Calculations on neutral nitrogen on the phosphorus site (site 2 of 2) in AsB6N3P2 (P3m1, trigonal) (48-atom cell, from the pure elements) with r²SCAN+SOC (remark: doubtful: it includes the strain energy of another functional's geometry) yield a formation energy of -1.02 eV.
With r²SCAN+D3(BJ), we obtain for a neutral arsenic monovacancy (next to 1 Ga and 3 In) in As3Ga2In5P4 (Cm, monoclinic) (42-atom cell, from the pure elements) (remark: doubtful) a formation energy of 2.78 eV.
Calculations on a neutral rhodium monovacancy in AsLaORh (P4/nmm, tetragonal) (32-atom cell, from the pure elements) with rMS-RPBEl (remark: doubtful: it includes the strain energy of another functional's geometry) yield a formation energy of 1.32 eV.
Calculations on a neutral zirconium monovacancy in N3Ti2Zr (P-3m1, trigonal) (48-atom cell, from the pure elements) with DFT-PBEsol yield a formation energy of 3.22 eV.
With DFT-HSE06, we obtain for a neutral magnesium monovacancy (next to 2 Ga and 10 Mg) in GaMg14Sn (P-6m2, hexagonal) (32-atom cell, from the pure elements) (remark: doubtful: it includes the strain energy of another functional's geometry) a formation energy of 0.66 eV.
Calculations on neutral arsenic on the gallium site (site 1 of 4) in Al4AsGa4Sb7 (P1, triclinic) (32-atom cell, from the pure elements) with PET-OMat-S+D3(BJ) (machine-learned potential) yield a formation energy of 1.35 eV.
Calculations on a neutral copper interstitial in Cd3Hg4S8Zn (Pm, monoclinic) (32-atom cell, from the pure elements) with PET-OMAD-S (machine-learned potential) yield a formation energy of 0.89 eV.
Calculations on neutral tin on the tellurium site (site 3 of 4) in GeSeSn2Te2 (P3m1, trigonal) (48-atom cell, from the pure elements) with PET-MAD-S 1.6 (machine-learned potential) yield a formation energy of 1.53 eV.